1. W-Cr compound W<sub>3</sub>Cr<sub>2</sub> [P4/mmm]: DFT-r2SCAN density of states within about 0.2 eV of the Fermi energy 0.497 states/eV per atom
2. ZrV2Ru3 [P4/mmm], (110) surface, 4.2 Å film: mBEEF work function Φ 4.4 eV